Computed values

Task: estimate the HSE06 hybrid DFT result for CaCdPCl (No. 164).
Answer: calculated E_g (direct) 2.41 eV

Task: estimate the HSE06 with spin-orbit coupling result for KBe4As3 (No. 123).
Answer: calculated band gap 0.89 eV

Q: What does r2SCAN+rVV10 give for LiInI (No. 63)?
A: The atomic volume is 28.6 Å^3/atom.

Q: What does r2SCAN's bands fitted to HSE06's (with spin-orbit coupling) give for Ba2AsI (No. 166)?
A: The input bandgap (HSE06+SOC) is 1.76 eV.

Q: What does r2SCAN meta-GGA give for KC2O3F3 (No. 6) (element: O)?
A: The average O 1s screening shift is 4.09 eV.

Task: estimate the HSE06 hybrid DFT result for TaCN3 (No. 167).
Answer: calculated band gap 1.28 eV

Task: estimate the r2SCAN meta-GGA result for LaRe4Ge2 (No. 65).
Answer: α_V/3 at room temperature (r2SCAN, full QHA) 5.7 ppm/K and proportion of the positive part of the thermal expansion coefficient α at room temperature cancelled by phonons with Grüneisen parameter γ < 0, from the r2SCAN functional 3 %

Task: estimate the r2SCAN+rVV10 with independent particles and HSE06's gap, where absorption reaches 1 per μm result for Li2CaTeI2 (No. 160) (remark: by direct transitions alone, 0.58 eV above the indirect gap).
Answer: absorption onset (α = 1 μm⁻¹) 4.22 eV

Q: What does r2SCAN meta-GGA give for CsCo2TaSe6 (No. 8)?
A: The ΔE_f is -0.74 eV/atom.

Task: estimate the a calculation of effective masses (r2SCAN on HSE06's structure, without spin-orbit coupling) result for trimagnesium diphosphide (No. 164).
Answer: average hole effective mass (r2SCAN) 0.42 m_e, DOS effective mass of electrons m_de 0.56 m_e, smallest principal value of the conduction-band effective mass tensor 0.26 m_e, effective electron mass m_n* in the direction of largest mass 0.41 m_e, energy separation to the next conduction band at the CBM 3.52 eV and m*_DOS,h 0.74 m_e

Q: What does HSE06 hybrid DFT give for LiSbSe2 (No. 15)?
A: The calculated E_g (direct) is 0.40 eV, the crystal density is 4.93 g cm⁻³ and the E_hull (compound itself excluded from the hull) is 3 meV/atom.

Task: estimate the r2SCAN meta-GGA result for Cd2SiO4 (I-4).
Answer: conduction-band effective mass 0.39 m_e